Calculated properties

amorphous SiO2 with 4.1 OH/nm², reaction [C4H10O3P]* + Ru(tmm)(CO)3 → [C4H10O3P]Ru(tmm)(CO)2* + CO (Ru(tmm)(CO)3 = tricarbonyl(trimethylenemethane)ruthenium) at a full inhibitor layer of butylphosphonic acid (bound by BuPO3H2 + OH* → PC4H10O3* + H2O; 3.4 per nm²), 1.45 nm² periodic slab, gas held at 10 Pa by transition-state theory on rev-vdW-DF2//r²SCAN+rVV10 (remark: not checked against measurements; an unconfirmed saddle; one patch of a glass that a learned potential made; the slab has a lower form; with estimated vibrations) -> Arrhenius activation energy at 250 °C, relative to the adsorbed state 1.84 eV, log10[k(250 °C)/s⁻¹] for the adsorbed precursor state reacting -5.8, lg(k_rev/s⁻¹), T = 250 °C 7.6, base-10 logarithm of the reactive sticking coefficient, 250 °C -19.2
amorphous Si3N4 with 4.3 NH2 and 4.3 NH per nm², reaction N-H* + Ru(EtCp)2 → N-Ru(EtCp)* + EtCpH (Ru(EtCp)2 = bis(ethylcyclopentadienyl)ruthenium) at a full inhibitor layer of 2,2,6,6-tetramethyl-3,5-heptanedione (enol) (bound by Hthd + NH2* → C11H19O2* + NH3; 1.7 per nm²), 1.16 nm² cell, gas at 10 Pa by transition-state theory on rev-vdW-DF2//r²SCAN+rVV10 (remark: not checked against measurements; from a constrained structure, not a true saddle; its edge-sharing tetrahedra may be unusually reactive; one patch of a glass that a learned potential made; the slab has a lower form; with estimated vibrations) -> Arrhenius activation energy at 250 °C, relative to the adsorbed state 8.23 eV, log10[k(250 °C)/s⁻¹] for the adsorbed precursor state reacting -66.4, base-10 logarithm of the reactive sticking coefficient, 250 °C -78.7